Calculated properties

ordered Hf0.5Zr0.5O2 [Cmmm], Fe(Hf), μi = μi(pure element) for every species by HSE06 (remark: a hybrid suits this metal reservoir poorly; not checked against measurements) -> formation energy with Fermi level in mid gap 6.30 eV, most stable charge with Fermi level in mid gap -1 e, formation energy with Fermi level at valence band top (charge +2) 7.29 eV, formation energy with Fermi level at valence band top (charge +1) 7.72 eV, formation energy with Fermi level at valence band top (charge 0) 8.23 eV, formation energy with Fermi level at valence band top (charge -1) 8.96 eV
gas-phase reaction C6H5NH2 + Si(OH)3(Si(OH)3) → SiH(OH)3 + Si(OH)3(NHC6H5), second reactant: a molecular model of an oxygen vacancy, which is an Si-Si bond; surface modeled: silica by ωB97X-D3(BJ) -> reaction entropy at 298 K and 1 bar 5.4 J/(mol K), zero-point contribution to the reaction enthalpy -5.2 kJ/mol